formula; symmetry; method; n (λ = 589 nm, E at 3° to a); index of refraction for b-polarized light (589 nm); refractive index (589 nm, nearly ⊥ ab plane)
Tl2DyScS4; P2/m; r²SCAN shifted to the HSE06 gap; 2.81; 2.82; 2.95